Calculated properties

| Crystal | Method | Remark | log10 of the backward rate constant in site⁻¹ s⁻¹ at 300 °C and unit coverages |
|---|---|---|---|
| reaction Cu(C2H5)* + H* → Cu* + C2H6* on Al/Cu-terminated η2-CuAl(001) (axes b < c < a) | harmonic transition-state theory on rev-vdW-DF2 | this method missed its lab check on barriers | 4.2 |